1. free-standing Hf₀.₅Zr₀.₅O₂ slab (parent phase: non-polar orthorhombic Pbcn, orientation: (100), cation layers: 6), indexing cell: 4.9 × 5.7 × 5.2 Å, cation order: alternating Hf/Zr planes, biaxial strain: -3%, adsorbates: none: r2SCAN+rVV10 (remark: not checked against measurements; it may have no barrier to the lower form; only metastable) effective coordination number CN_eff for cation plane 1, starting from the termination with the higher vacuum level 4.9, effective coordination number CN_eff for cation plane 2, starting from the termination with the higher vacuum level 6.3, effective coordination number CN_eff for cation plane 3, starting from the termination with the higher vacuum level 5.6, effective coordination number CN_eff for cation plane 4, starting from the termination with the higher vacuum level 5.9, effective coordination number CN_eff for cation plane 5, starting from the termination with the higher vacuum level 6.6, effective coordination number CN_eff for cation plane 6, starting from the termination with the higher vacuum level 5.0